Calculated properties

HSE06 hybrid DFT predicts that AlGa3PAsSb2 (Pm) has a calculated VBM–CBM gap of 0.82 eV. DFT (PBEsol) predicts that ZnBe3Te4 (P-43m, #215) has a frequency of the highest optical mode at Γ in the computed cell of 500.2 cm^-1 and an energy of mixing ΔE_mix (reference states: ZnTe and BeTe, both in space group F-43m) of 16.82 meV atom⁻¹. GAM predicts that ordered In0.75Al0.25As0.5Sb0.5 (P3m1, #156) (at a pressure of 4 GPa) (remark: without LO-TO splitting) has a highest phonon wavenumber at q = 0 (without LO–TO splitting) of 336 cm^-1. LDA+U predicts that TaFeBa2O6 (Fm-3m, #225) (remark: not the ground state) has a largest atomic spin magnetic moment of 4.173 μ_B. TM gives AuSr2P (Fm-3m, #225) a harmonic average of the effective mass of holes over crystal directions of 0.165 m_0. r2SCAN meta-GGA gives CrCoSe2 (P-31m) (remark: doubtful) an enthalpy of formation of -0.50 eV/atom. HSE06 hybrid DFT gives CuTi (Pmma, #51) (remark: doubtful; without LO-TO splitting) a highest phonon wavenumber at q = 0 (without LO–TO splitting) of 238 cm^-1. DFT (PBEsol) predicts that ordered Mg3In0.5Al0.5 (P4/mmm, #123) has a lowest q = 0 optical phonon frequency ν_opt (minus sign if imaginary) of 89.72 cm^-1, a phonon-limited basal-plane resistivity at room temperature of 5.852 micro-ohm cm, a 300 K lattice-scattering resistivity along c of 6.272 micro-ohm cm, a dimensionless electron–phonon coupling λel-ph of 0.364 and an electron mean free path (EMFP) at room temperature of 15.76 nm. r2SCAN meta-GGA predicts that LuLiSeTe (P3m1, #156) (remark: doubtful) has an electron effective mass of 0.73 m_0. HSE06 hybrid DFT predicts that ordered Ba2Zn0.5Cd0.5 (P2/m, #10) has an average DOS within approximately ±0.4 eV of the Fermi level of 0.869 states/eV per atom, a frequency of the highest optical mode at Γ in the computed cell of 89.91 cm^-1 and an energy of mixing ΔE_mix (reference states: Ba2Zn and Ba2Cd, both in space group I4/mmm) of 4.540 meV atom⁻¹. HSE12s gives AuLaGe2 (R-3m, #166) a calculated VBM–CBM gap of 0.00 eV. HSE06 hybrid DFT gives HfMo4Se9Te (P3m1) an average DOS within approximately ±0.4 eV of the Fermi level of 0.407 states/eV per atom.